DFT results

compound & symmetry & method & result & experimental value \\
\hline
CaSiO$_3$ & #74 & DFT (r2SCAN) & electronic contribution to the dielectric constant 3.55; ε$_{ion}$ 15.1; RI 1.88; birefringence Δn 0.006; R (below E$_g$) 0.094; electronic dipole polarizability 5.00 Å³ per formula unit & CaSiO3 (wollastonite, P-1): refractive index = 1.632 (at 589 nm, single listed value); CaSiO3 (wollastonite, triclinic, P-1): size of the birefringence = 0.014 (at 589 nm, natural mineral) \\
Sr6CdHf(BO3)6 & R-3 & DFT (r2SCAN) & electronic contribution to the dielectric constant 3.12; ε$_{ion}$ 8.75; RI 1.77; birefringence Δn 0.036; R (below E$_g$) 0.077; electronic dipole polarizability 39.7 Å³ per formula unit & - \\
Ba$_2$Ga$_6$O$_{11}$ & #58 & hybrid DFT (HSE06) & electronic contribution to the dielectric constant 3.31; RI 1.82; birefringence Δn 0.009; R (below E$_g$) 0.085; electronic dipole polarizability 26.8 Å³ per formula unit & - \\
LiH$_2$PO$_3$ & #33 & hybrid DFT (HSE06) & electronic contribution to the dielectric constant 2.29; RI 1.51; birefringence Δn 0.019; R (below E$_g$) 0.042; electronic dipole polarizability 5.14 Å³ per formula unit & LiH2PO3 (phase not stated): refractive index = 1.556 (single crystal, at 579 nm, greatest principal value) \\
Na(CH$_4$ON$_2$)Cl·H$_2$O & #5 & hybrid DFT (HSE06) & electronic contribution to the dielectric constant 2.27; RI 1.51; birefringence Δn 0.081; R (below E$_g$) 0.041; electronic dipole polarizability 9.87 Å³ per formula unit & - \\
InAlN2 & I-42d & DFT (r2SCAN) & electronic contribution to the dielectric constant 5.60; ε$_{ion}$ 4.58; RI 2.37; birefringence Δn 0.032; R (below E$_g$) 0.165; electronic dipole polarizability 7.35 Å³ per formula unit & - \\
gamma-BaAlF$_5$ & - & DFT (r2SCAN) & electronic contribution to the dielectric constant 2.21; ε$_{ion}$ 8.42; RI 1.49; birefringence Δn 0.009; R (below E$_g$) 0.038; electronic dipole polarizability 6.45 Å³ per formula unit & - \\
Ba$_2$InO$_3$Cl & #129 & hybrid DFT (HSE06) & electronic contribution to the dielectric constant 3.66; RI 1.91; birefringence Δn 0.016; R (below E$_g$) 0.098; electronic dipole polarizability 15.2 Å³ per formula unit & - \\
WMoO$_4$ & #65 & PBEsol+U & electronic contribution to the dielectric constant 7.59; ε$_{ion}$ 15.2; RI 2.76; birefringence Δn 0.768; R (below E$_g$) 0.219; electronic dipole polarizability 11.5 Å³ per formula unit & - \\
BaNiCr$_2$O$_8$ & #148 & hybrid DFT (HSE06) & electronic contribution to the dielectric constant 3.91; RI 1.98; birefringence Δn 0.083; R (below E$_g$) 0.108; electronic dipole polarizability 18.6 Å³ per formula unit & - \\
Sr2CoMoO6 & P-1 & r2SCAN+U and HSE06 & electronic contribution to the dielectric constant 4.89; ε$_{ion}$ 19.6; RI 2.21; birefringence Δn 0.008; R (below E$_g$) 0.142; electronic dipole polarizability 16.7 Å³ per formula unit & - \\
Mn$_2$FeTaO$_6$ & #146 & hybrid DFT (HSE06) & electronic contribution to the dielectric constant 5.03; RI 2.24; birefringence Δn 0.082; R (below E$_g$) 0.147; electronic dipole polarizability 15.3 Å³ per formula unit & - \\